Computed values

* ScY₃ (space group P6₃/mmc): DFT-r2SCAN V/N 31 Å³ per atom
* NaHoTe2 (space group R-3m): r²SCAN+rVV10 compression modulus 35 GPa